Within LDA, Au<sub>2</sub>Cu<sub>2</sub>Sn in I4mm is found to have an atomic volume of 15.7 Å³/atom.